Calculated properties

[r2SCAN meta-GGA] Ga2NiCo [P4/mmm]: average interband ε₂ between 800 and 2500 nm = 8.6
[r2SCAN meta-GGA] Ga6AuRu5 [Immm]: average interband ε₂ between 800 and 2500 nm = 28
[r2SCAN meta-GGA] SnGaY2 [Amm2]: average interband ε₂ between 800 and 2500 nm = 18
[r2SCAN meta-GGA] Al3ZnY2 [Fmmm]: average interband ε₂ between 800 and 2500 nm = 22
[r2SCAN meta-GGA] NiNdGe2 [Cmcm]: average interband ε₂ between 800 and 2500 nm = 24
[r2SCAN meta-GGA] Ba2PtZn3Sn4 [P-4m2]: average interband ε₂ between 800 and 2500 nm = 34
[r2SCAN+rVV10] HfLa2CaAs4 [P2/m]: average interband ε₂ between 800 and 2500 nm = 10
[r2SCAN meta-GGA] Cu4Sr2As3P [P-4m2]: average interband ε₂ between 800 and 2500 nm = 18